* Al2Pt3Co (P4mm, tetragonal): optB88-vdW (remark: doubtful) magnetic moment 0.10 μB per atom
* SnZnS (P21/m, monoclinic): PBEsol D(E) averaged from about 0.2 eV below to about 0.2 eV above EF 0.210 states/eV per atom, G_Hill 17.52 GPa, aggregate Young's modulus Y (VRH) 46.23 GPa, VRH Poisson's ratio 0.320, longitudinal acoustic velocity (polycrystalline average) 3.455 km s⁻¹, transverse acoustic velocity vT in polycrystalline form 1.778 km s⁻¹
* low cristobalite (SiO2), +4.5% shear, axes [001] and [100]: mBEEF electron effective mass 0.56 mₑ [experimental value: SiO2 (amorphous): electron mass = 0.5 m_e (film, tunnelling effective mass, thermally grown thin oxide, Fowler-Nordheim tunnelling)]
* ZnMg3CsNAs2 (Pmm2, orthorhombic): HSE06 crystallographic density Dx 4.044 g/cm^3, mean nearest-neighbor separation 2.582 angstrom, a-axis lattice constant 4.021 angstrom, b lattice parameter 4.265 angstrom, unit-cell edge length c 10.42 angstrom, average nearest-neighbor distance at the 8-coordinate N site 2.493 angstrom
* InAl2Fe9 (P-3m1, trigonal): PBEsol+DMFT maximum dynamically screened moment of a d shell in the paramagnetic state 1.706 Bohr magnetons, instantaneous d-shell moment (maximum over sites) 2.280 Bohr magnetons
* ScCs3F6 (Fm-3m, cubic): HSE06 calculated minimum direct band gap 8.348 eV
* Tl-2212 (Tl2Cu2CaBa2O8), uniaxially strained by +2.4% along [100]: MS-PBEl D(E) averaged from about 0.4 eV below to about 0.4 eV above EF 0.137 states/eV per atom
* C2HgN2 (I-42d), at 4 GPa: MN12-SX calculated band gap Eg 5.96 eV
* Au3MnTi4 (P4/mmm, tetragonal), cell parameters taken from Ti4MnCu3: r2SCAN mean nearest-neighbor separation 2.609 angstrom, average nearest-neighbor distance at the 14-coordinate Au site 2.841 angstrom
* TaMo3Ru10Co2 (I4/mmm), at 10 GPa: N12 volume 13.2 Å3/atom
* Ni2Ru4Lu5Y (I4/mmm, tetragonal), at 3 GPa: r2SCAN a-axis lattice constant 4.683 angstrom, unit-cell edge length c 19.46 angstrom, crystallographic density Dx 11.56 g/cm^3, mean nearest-neighbor separation 2.825 angstrom, minimum first-shell distance around Lu 2.801 angstrom, longest Lu bond length in the first coordination shell 3.311 angstrom
* Mo4W3 (Fmm2, orthorhombic), uniaxially strained by -1.6% along [001]: PBEsol+DMFT maximum dynamically screened moment of a d shell in the paramagnetic state 0.073 Bohr magnetons, instantaneous d-shell moment (maximum over sites) 1.749 Bohr magnetons, quasiparticle mass renormalization 1.064
* Mn2NpGe2 (I4/mmm, tetragonal): LDA (remark: not the ground state) volume 15.4 Å3/atom
* YbPdAs (P-62m), at 6 GPa: r2SCAN-L D(E) averaged from about 0.2 eV below to about 0.2 eV above EF 0.499 states/eV per atom
* OsCoBa2O6 (P4/mmm, tetragonal), P4/mmm ordering, 67% unlike pairs: PBEsol crystallographic density Dx 8.208 g/cm^3, mean nearest-neighbor separation 2.106 angstrom
* K3CsS2 (P-4m2, tetragonal): SevenNet-0 (machine-learned potential) bulk elastic modulus 16 GPa